crystal & system & functional & remark & result \\
\hline
the reaction RuH2(PF3)2* → RuH2(PF3)* + PF3* on Al-terminated RuAl(100) & - & rev-vdW-DF2 & this method puts whole depositions too far uphill; an adsorbate has partly split & reaction energy (each species adsorbed separately) 0.22 eV \\
clean (110) facet of Mo & reaction Mo(cht)(CO)3 → Mo(cht)(CO)2* + CO* (Mo(cht)(CO)3 = tricarbonyl(cycloheptatriene)molybdenum) at a full inhibitor layer of pyridine (bound by pyridine → C5H4N* + ½ H2; 4.6 per nm²), 1.54 nm² cell & optB88-vdW//r2SCAN+rVV10 & not checked against measurements; a spectator ligand has slipped on or left its metal; the inhibitors move aside, over an unknown barrier & reaction energy (from the separated reactants to the adsorbed products) -0.50 eV \\
the reaction Rh(EtCp)(CO)2* + O* → Rh(cyclo[C(CHCH3)CHCHCHCH])(CO)2* + OH* on Rh(111) & - & rev-vdW-DF2 & this method puts whole depositions too far uphill; a ligand is bound by another atom than usual & reaction energy (each species adsorbed separately) -0.52 eV \\
the reaction CH3NH2* → CH3* + NH2* on Si-terminated NiSi2(111) & - & rev-vdW-DF2 & not checked against measurements & reaction energy (each species adsorbed separately) -0.97 eV \\
otherwise H-covered Si(001)-2×1 with rebonded SB steps & reaction SiHCl(g) → SiHCl* (addition to dangling bonds; the Si atom bridges the two sites) at two neighbouring rebonded atoms at a step's foot (bare Si and bare Si), 4.73 nm² cell & rev-vdW-DF2//r2SCAN+rVV10 & not checked against measurements & reaction energy (from the separated reactants to the product) -3.55 eV \\
reaction Al(N(CH3)2)(hfac)* → Al(hfac)* + N(CH3)2* on Al-terminated θ-CuAl2(001) & hfac: hexafluoroacetylacetonate & RPBE//rev-vdW-DF2 & this method puts whole depositions too far uphill & reaction energy (each species adsorbed separately) 1.17 eV \\
SiBrCH$_3$* dissociation into CH$_3$* + SiBr* on the silicon-terminated (210) surface of TiSi (b < c < a setting) & - & r2SCAN+rVV10//rev-vdW-DF2 & not checked against measurements & reaction energy (each species adsorbed separately) 0.79 eV \\
reaction SiH* → H* + Si* on Mo/Si-terminated tetragonal MoSi2(110) & - & optB88-vdW//rev-vdW-DF2 & not checked against measurements & reaction energy (each species adsorbed separately) -0.04 eV \\